Computed values

crystal, symmetry, system, functional, remark, luminescence band width at 300 K for capture of an electron by the defect with charge 0 [eV]
ordered Sn0.5Ge0.5O2, "I41md, #109", aluminum incorporated on the germanium sublattice, r²SCAN with HSE06 band edges, further charges may be stable, 0.64